Computed values

According to TM, Ca2WInO6 (Fm-3m) (at 8 GPa) (remark: doubtful: the average over energy may be far from the value at the Fermi level itself, and can even change the other way) has a density of states within about 0.2 eV of the Fermi energy of 0.703 states/eV per atom.